DFT results

crystal  space group  system  experimental value  method  remark  result
orthorhombic Ta5NbC6  Pmmm, orthorhombic  -  -  rSCAN  doubtful  density of states within about 0.4 eV of the Fermi level 0.311 states/eV per atom
CuPt-ordered In0.5Al0.5P(11-20) slab  -  8.0 Å film  In0.5Al0.5P (alloy, F-43m): smallest direct gap = 2.61 eV (film, 6e+17 carriers per cm³, p-type cladding layer in laser structure, photoreflectance)  HSE06@PBE  -  calculated band gap 2.11 eV
HfZrTi4N6  C2  -  -  MACE-MPA-0 (machine-learned potential)  -  transverse speed of sound in a polycrystal 4.275 km/s; elastic Debye temperature 647.9 K
NbWMo2S8  P1  -  -  vdW-DF-C09  doubtful  density of states within about 0.4 eV of the Fermi level 0.243 states/eV per atom